Calculated properties

Task: estimate the DFT-r2SCAN result for PdB (I4₁/amd, tetragonal).
Answer: theoretical band-gap energy 0.00 eV

Q: What does DFT-PBEsol give for Na₉AsTe₃ (Pm3̄m, cubic) (remark: doubtful)?
A: The directionally averaged hole effective mass (harmonic mean) is 0.959 m_e.